formula & space group & case & method & remark & result \\
\hline
strontium zirconium nitride (SrZr$_{2}$N$_{3}$) & No. 164 & (0001) surface & PBEsol & - & surface formation energy 1.31 J m⁻² \\
cesium bismuth oxide (CsBiO$_{2}$) & No. 15 & (130) surface & r²SCAN & - & surface formation energy 0.22 J m⁻² \\
lutetium magnesium platinum oxide (Lu$_{2}$MgPtO$_{6}$) & No. 14 & (100) surface & r²SCAN & - & surface formation energy 1.85 J m⁻² \\
praseodymium oxytelluride (Pr$_{2}$O$_{2}$Te) & No. 139 & - & the study of doping limits (r2SCAN, against HSE06's band edges) & - & VBM-referenced Fermi energy at the hole-doping limit -0.28 eV \\
YMgSi$_{2}$Te$_{6}$ & No. 146 & - & r2SCAN+rVV10 & - & cell volume per atom 30.9 Å³ per atom \\
lithium magnesium chloride (LiMgCl$_{3}$) & No. 161 & ion: Mn2+ & r2SCAN+U, scaled to measurement & - & Mn²⁺ emission energy (r2SCAN+U) 2.07 eV \\
NdOBr & P4/nmm & - & r²SCAN & - & shear elastic modulus 23 GPa; elastic modulus (E) 56 GPa \\
GdBi30CrSe40S8 & P1 & - & r2SCAN+rVV10 & the magnetic order is undecided & largest site-resolved magnetic moment 6.99 Bohr magnetons; μ_0M_s 0.05 T; energy change from FM to the most stable non-FM ordering 0.0 meV per magnetic atom \\
Li$_{5}$Ag$_{4}$CuSc$_{6}$In$_{4}$O$_{20}$ & No. 12 & - & DD-RSH-CAM with spin-orbit coupling & - & theoretical difference between the lowest direct and fundamental band gaps (E$_{dir}$ − E$_{g}$) in DD-RSH-CAM 0.06 eV \\
AuAs$_{11}$S$_{12}$Br$_{12}$ & No. 1 & - & HSE06+D3 & the magnetic order is undecided & total magnetic moment per atom 0.06 μ_B/atom \\
Be$_{2}$GeSiBN$_{5}$ & No. 5 & - & r²SCAN & - & cell volume per atom 8.1 Å³ per atom \\
chromium vanadium fluoride (CrV$_{5}$F$_{24}$) & No. 2 & - & r2SCAN+rVV10 & - & mass density 3.54 g cm⁻³ \\